First-principles data

According to r²SCAN, V_Se^{0} (next to 1 Y) in YCaSe2F [#129] (30-atom host supercell, chemical potentials taken from the elemental phases) has a formation energy of 2.9 eV.